r2SCAN predicts that an O atom (of a hydroxyl; neighbours Ga at 1.98 Å (which has 5 O), In at 2.21 Å (5 O), In at 2.54 Å (6 O); H at 0.975 Å; 0.98 Å from the defect) at interstitial H (charge +1; as a hydroxyl; nearest metals Ga at 2.5 Å, In at 2.7 Å, In at 2.8 Å, Ga at 3.1 Å and In at 3.1 Å) in amorphous InGaZnO4 (remark: not checked against measurements; a learned potential made the glass; without the cell's charged background, about 0.2 eV higher per unit of positive charge; with the core hole its sign may differ) has an initial-state O 1s binding-energy shift (relative to its element's mean in the defect-free film) of 1.33 eV and an initial-state O 1s binding-energy shift (relative to the same atom without the defect) of 1.60 eV.

r2SCAN gives an O atom (bonded to 4 In and 1 Zn; 3.44 Å from the defect) at an O vacancy holding two H (charge +2; as one H on metal and a hydroxyl; the missing O was bonded to 4 In and 1 Zn; nearest metals Zn at 2.0 Å, In at 2.3 Å, In at 2.6 Å, In at 2.7 Å and In at 2.8 Å) in amorphous oxide of In and Zn in the atomic ratio 5:1 (remark: not checked against measurements; a learned potential made the glass; without the cell's charged background, about 0.2 eV higher per unit of positive charge; with the core hole its sign may differ) an initial-state O 1s binding-energy shift (relative to its element's mean in the defect-free film) of -0.24 eV and an initial-state O 1s binding-energy shift (relative to the same atom without the defect) of 0.12 eV.

r2SCAN gives an O atom (bonded to 2 Ga and 2 Zn; 2.51 Å from the defect) at an O vacancy (charge +2; the missing O was bonded to 1 Ga and 2 Zn; nearest metals Zn at 1.9 Å, Ga at 2.4 Å, Zn at 2.5 Å, Ga at 2.8 Å and Zn at 3.6 Å) in amorphous In-Ga-Zn-O (In:Ga:Zn = 1:3:6) (remark: not checked against measurements; a learned potential made the glass; without the cell's charged background, about 0.2 eV higher per unit of positive charge; with the core hole its sign may differ) an initial-state O 1s binding-energy shift (relative to its element's mean in the defect-free film) of 0.85 eV and an initial-state O 1s binding-energy shift (relative to the same atom without the defect) of 0.30 eV.

r2SCAN gives an O atom (bonded to 3 In and 1 Zn; 3.27 Å from the defect) at an O vacancy (charge +2; the missing O was bonded to 3 In and 1 Zn; nearest metals Zn at 1.9 Å, In at 2.3 Å, In at 2.4 Å, In at 2.6 Å and In at 3.4 Å) in amorphous In-Ga-Zn-O (In:Ga:Zn = 3:1:2) (remark: not checked against measurements; a learned potential made the glass; includes a lasting rearrangement of the glass; without the cell's charged background, about 0.2 eV higher per unit of positive charge; with the core hole its sign may differ) an initial-state O 1s binding-energy shift (relative to its element's mean in the defect-free film) of 0.41 eV and an initial-state O 1s binding-energy shift (relative to the same atom without the defect) of 0.38 eV.